Calculated properties

When Na single atom + V_S(top) + V_S(bottom), nearest pair, in free-standing 1T-PtS2 monolayer is calculated with r²SCAN+rVV10 (remark: not checked against measurements; the empty opening is metastable), the barrier to cross the sheet from its landing position is 2.54 eV.

We ran HSE06 ΔSCF on r²SCAN+rVV10 geometries on a C atom (bonded to 2 H and 2 C; one of 2 alike) of intact adsorbed BuNH2 on dried amorphous SiO2 substrate with exposed, strained silicon sites and 1.4 × 10¹⁴ free OH groups per cm² (adsorbate coverage of 0.69 per nm²) (remark: not checked against measurements; one small patch, and a learned potential made the glass; the surface is metastable, as it has a lower form) and found that its core-level C 1s binding-energy shift (relative to C bonded to 2 H and 2 C in gaseous BuNH2, 1.52 and 1.52 Å from its heavy neighbours) is 0.26 eV.

When an O atom (bonded to 1 In, 1 Ga and 2 Zn; 2.88 Å from the defect) at an O vacancy holding two H (charge 0; as two H on metals; the missing O was bonded to 3 Ga; nearest metals Ga at 1.6 Å, Ga at 2.1 Å, Ga at 2.8 Å, Ga at 2.9 Å and Zn at 3.3 Å) in amorphous InGaZnO4 (cooled at 3 K/ps) is calculated with LAK on r²SCAN geometries (remark: such values missed their lab check; a learned potential made the glass; includes a lasting rearrangement of the glass), the ¹⁷O NMR quadrupolar coupling parameter C_Q is -2.54 MHz.

We ran PBEsol ΔSCF on r²SCAN geometries on an interstitial H atom next to substitutional Te in Si (charge +1, atom: Te with 4 Si at 2.59 to 3.08 Å, part of the defect) (remark: such values missed their lab check, which had only other elements; one k-point can split like atoms by about 0.3 eV) and found that its ΔEB(Te 3d) relative to Te_Si (q = +2) is -0.76 eV.

We ran DFT-r2SCAN on a free-standing 2.33 nm thick (100) film of TiN (Fm-3m) (11 atomic layers) and found that its DOS at EF is 0.382 states/(eV atom).

When interstitial-site O at the 77° asymmetric boundary joining (9 -5 -4 -3) and (-3 8 -5 -7) grain surfaces in Ru (hcp) (site ranked 60 of 116 by stability with a machine-learned interatomic potential (1 = most stable), 1.09 solute atoms/nm²) is calculated with r²SCAN + Landauer transport (remark: this method missed its lab check on pure metals' clean boundaries), the excess specific resistance relative to the clean boundary is 0.093 fΩ m², the specific resistance is 0.797 fΩ m², the mean probability of electron backscattering into the (9 -5 -4 -3) grain for incidence from that grain is 54.2 %, the mean probability of electron backscattering into the (-3 8 -5 -7) grain for incidence from that grain is 57.6 % and the specific Landauer conductance (per unit area) is 0.7017 ×10¹⁵ S/m².

When N impurity at the bcc Mo Σ5 (310)[001] symmetric tilt GB (interstitial solute, 6.37×10¹⁴ atoms/cm²) is calculated with r²SCAN + Landauer transport (remark: this method missed its lab check on pure metals' clean boundaries), the excess specific resistance relative to the clean boundary is 0.385 fΩ m², the specific resistance is 1.05 fΩ m², the electron reflection coefficient R (mean) is 56.4 % and the specific Landauer conductance (per unit area) is 0.5361 ×10¹⁵ S/m².

We ran ωB97X-D3(BJ) on the transition state of the gas-phase abstraction Co(tmeda)Cl2 + CH3 → Co(CH3N(CH3)CH2CHN(CH3)CH3)Cl2 + CH4 (triplet path; tmeda: tetramethylethylenediamine) (remark: spin-contaminated) and found that its distance between the C and H atoms of the bond being broken is 1.31 Å, its Mayer bond order of the breaking C–H bond is 0.51, its length of the developing carbon–hydrogen bond is 1.41 Å and its Mayer's bond order for the nascent carbon-hydrogen bond is 0.53.